DFT results

## polar orthorhombic (Pca21) HfO2 with Gd on 6.25% of the cation sites and compensating vacancies on 1.56% of the O sites, (111) film at +1% biaxial strain, one quasi-random Hf30Gd2O63 cell, uniform polarization reversal through the tetragonal structure
LDA results
remark: the same calculation in r2SCAN+rVV10 missed its lab check; real films switch at far lower fields
homogeneous-switching coercive field from the path's steepest slope, forward: 12.7 MV/cm
E$_{c}$ (intrinsic, max. path slope, backward): 12.5 MV/cm

## 4H-SiC, defect pair of a S dopant on a C site and a Mg dopant on a Si site, 4H polytype, charge 0, C3v symmetry, local vibrational mode: the 2nd highest of 3, mostly of atoms other than the defect's Mg, 2-fold degenerate, in a phonon gap
r2SCAN results
mode KE fraction on one C (2.60 Å from defect Mg): 0.43
fraction of the mode's kinetic energy on a C atom 2.02 Å from the defect's Mg atom (largest fraction among 3 such atoms): 0.08
kinetic energy fraction of the mode localized on the 2nd largest contributor of the 3 C neighbors at 2.02 Å from the defect Mg: 0.07
squared amplitude of the normalised mass-weighted eigenvector on a C atom 2.02 Å from the defect Mg, 3rd largest of 3 such values: 0.05
mode kinetic energy fraction on the defect Mg: 0.05
squared amplitude of the normalized mass-weighted eigenvector on a nearby Si atom (larger value of 2 such atoms): 0.04

## clean (0001) surface of ruthenium, band of the umbrella of CH3 bonded to C (2 modes per cell) at the reacting site after the step AlMe2(OiPr) → AlMe(OiPr)* + Me*, 1.0 nm² cell
r2SCAN+rVV10 results
remark: not checked against measurements; the product may have lower forms
infrared intensity per cell for polarization perpendicular to the surface: 8.5 km/mol

## surface reaction Ni(CH$_{2}$CHCH$_{2}$)$_{2}$(a) → Ni(CH$_{2}$CHCH$_{2}$)(a) + CH$_{2}$CHCH$_{2}$(a) on Si-terminated NiSi$_{2}$(111) with Cl preadsorbed at 7.8 atoms nm⁻², 1.15 nm² cell
optB88-vdW//rev-vdW-DF2 results
remark: the same calculation in rev-vdW-DF2 missed its lab check on clean surfaces' barriers; it may split as it lands; the surface itself rearranges; the layer rearranges into a higher form than its reference, and a lower one may exist
activation energy from the adsorbed reactant: 1.02 eV

## BP (F-43m) with a substitutional germanium concentration of 2.7×10²¹ cm⁻³ (6.25% of the phosphorus sublattice), periodic array of neutral dopants, at the undoped r2SCAN lattice, no spin-orbit coupling
TASK on r2SCAN geometries results
remark: not checked against measurements
E$_{VBM}$ − E$_{F}$ (pristine host, rigid bands, equal hole concentration): 0.623 eV
D(E$_{F}$) for rigid bands of the pure host at matched hole density: 7e+21 per eV per cm³

## rearranged form of bare monoclinic HfO2(001), then modified (O replaced by S: 8.5 per nm²), recoil ejection of HfS4 from the surface, kick along the outward normal to the group HfS4 as a whole with ligands that it shared with its neighbours, which has 2 Hf-O and 7 S-Hf bonds to the surface and whose Hf lies 1.38 Å below the highest atom, 1.06 nm² cell at 0 K, one trajectory after a recoil of 17.59 eV, the departing fragment being the kicked atoms with any ligands that hung on them, less any that have broken away
r2SCAN molecular dynamics results
restoring force on the departing fragment at 16.07 fs: 9.27 eV/Å
restoring force on the departing fragment at 35.16 fs: 8.92 eV/Å
restoring force on the departing fragment at 57.25 fs: 6.66 eV/Å
restoring force on the departing fragment at 86.79 fs: 0.67 eV/Å
restoring force on the departing fragment at 119.79 fs: 4.81 eV/Å
restoring force on the departing fragment at 140.79 fs: 3.92 eV/Å

## polar orthorhombic (Pca21) HfO2 with Y on 3.12% of the cation sites and H on 1.56% of the anion sites, stress-free, one quasi-random Hf31YO63H cell, uniform polarization reversal with the polar and spacer layers swapping roles
LDA results
remark: not checked against measurements; another path to the same state is lower
polarization reversal barrier: 137.6 meV per formula unit

## H interstitial near the SiO$_{2}$–Ge(001) interface, 5.6 Å into the amorphous SiO2 from interface 2, bonded to 1 O at charge +1, bonded to 1 Si at charge -1
r2SCAN results
remark: one site in one model; one charge is only metastable; its depth differs with its charge; the same calculation in HSE06 missed its lab check
E$_{t}$ − E$_{v}$ (+1/0), Ge: 1.72 eV
E$_{t}$ − E$_{v}$ (+1/-1), Ge: 0.78 eV

## an O vacancy with added NH near the interface of amorphous HfO2 on amorphous In2O3, 1.3 Å into the amorphous In2O3 from interface 1
HSE06 results
remark: one site in one model; the glass itself may hold the carrier; the passivant doesn't stay bonded at the defect; the defect moves or rebonds away from this site; includes a wider rearrangement of the stack; an unsure charge correction; its depth differs with its charge; this method missed its lab check
+6/+5 CTL referenced to the VBM of amorphous In$_{2}$O$_{3}$: 1.73 eV

## amorphous In-Ga-Zn oxide (In:Ga:Zn = 3:2:1), O atom (neighbours Ga at 1.88 Å (which has 4 O), Zn at 2.07 Å (4 O), In at 2.10 Å (4 O), Zn at 2.49 Å (5 O); 2.48 Å from the defect) at an O vacancy (charge +2; the missing O was bonded to 1 In, 1 Ga and 2 Zn; nearest metals In at 2.2 Å, Zn at 2.3 Å, Ga at 2.5 Å, Zn at 2.6 Å and In at 3.6 Å), 1 eV broadening, energy scale calibrated to ZnO's measured peak
LAK with a full core hole on r2SCAN geometries results
remark: such values missed their lab check; a learned potential made the glass; includes a lasting rearrangement of the glass
oxygen K-edge XAS onset (0.25 Mb cross-section threshold): 532.08 eV
O K-edge XAS centroid (528–548 eV): 538.05 eV
E$_{peak}$ (O K-edge XAS, peak 1 of 2): 533.7 eV
O K-edge photoabsorption peak location (no. 2 of 2): 535.4 eV

## CF$_{2}$ on α-cristobalite SiO$_{2}$ (101) with 4.9 Si-H groups per square nanometre, coverage 0.61 per nm², reacted: CHF2 (with H from the surface, on Si)
rev-vdW-DF2//r2SCAN+rVV10 results
remark: not checked against measurements; other products may be lower
reactive adsorption energy relative to the gas-phase molecule (negative = exothermic): -2.56 eV

## ZnO, S dopant on an O site, charge +1, spin 1/2, about C1 symmetry
DD-PBE0 on HSE06 geometries results
remark: this charge is never the stable one; not fully relaxed; probably depends on the cell's size; sensitive to the k-mesh
summed spin population Σρ(O): 0.61 electrons
summed spin population Σρ(S): 0.28 electrons
summed spin population Σρ(Zn): 0.12 electrons

## regular As-As bond with added H near the interface of Al$_{2}$O$_{3}$ on As-terminated In$_{0.5}$Ga$_{0.5}$As(001), 1.2 Å into the In0.5Ga0.5As from interface 2, the lower As-terminated (001) face of In0.5Ga0.5As against Al2O3
HSE06 results
remark: one site in one model; one charge is only metastable; the passivant doesn't stay bonded at the defect; includes a wider rearrangement of the stack; this method missed its lab check
ε(+2/+1) − E$_{VBM}$, In$_{0.5}$Ga$_{0.5}$As: -1.48 eV
ε(+1/0) − E$_{VBM}$, In$_{0.5}$Ga$_{0.5}$As: 0.98 eV
ε(+1/-1) − E$_{VBM}$, In$_{0.5}$Ga$_{0.5}$As: 0.64 eV

## GaN, defect pair of a P dopant on a N site and a Fe dopant on a Ga site, charge -1, spin 2, about Cs symmetry, nucleus: Fe with 3 N at 1.99 to 2.07 Å and 1 P at 2.25 Å, part of the defect and with the most spin
PBEsol on HSE06 geometries results
atomic spin population (Voronoi partitioning): 3.250 electrons

## In/Rh(111) (single adatom, B step, triangular microfacet)
transition-state theory on PBEsol results
remark: the same calculation in r2SCAN+rVV10 missed its lab check on barriers
adatom jump rate per path on the terrace at 25 °C: 5.9e+10 s⁻¹

## α-Al$_{2}$O$_{3}$, Hg dopant on an Al site, charge +2, spin 1/2, about C1 symmetry, nucleus: O with 3 Al at 1.92 to 2.10 Å and 1 Hg at 2.05 Å, 2.69 Å from the atom with the most spin
r2SCAN on HSE06 geometries results
remark: in a test radical the isotropic part was over 25% off the all-electron value
¹⁷O Fermi contact term: -11.9 MHz
uniaxial hyperfine constant b of the oxygen-17 nucleus (A∥ = a + 2b): -8.65 MHz